First-principles data

With HSE06 on r2SCAN+rVV10 geometries, we obtain for tetragonal (P42/nmc) Hf0.5Zr0.5O2 with Ba on 3.12% of the cation sites and compensating vacancies on 1.56% of the O sites (clamped to the polar phase's (001) plane at 0% biaxial strain, in its own lowest orientation, one quasi-random Zr16Hf15BaO63 cell) (remark: not checked against measurements; the tetragonal cell is distorted, and is tetragonal only on average) a calculated energy band gap (counting any defect levels) of 5.6 eV. With PBEsol on r2SCAN+rVV10 geometries, we obtain for Nd in place of Li at the 180° domain wall on (11-20) in R3c LiNbO3 (the Y wall, charge +2, defect at (0.25, 0.25, 0.25) of the non-polar parent's rhombohedral cell, one defect per 82 Å² of wall) (remark: not checked against measurements; uncorrected for its images' field, which can attract the wall) an energy barrier for the domain wall to step through the defect in the easier direction of 0.017 eV, an energy barrier for the domain wall to step through the defect in the harder direction of 0.049 eV, a maximum cumulative energy rise as the domain wall passes the defect, easier direction of 0.235 eV and a largest overall uphill energy for the domain wall to get past the defect, harder of the two directions of 0.236 eV.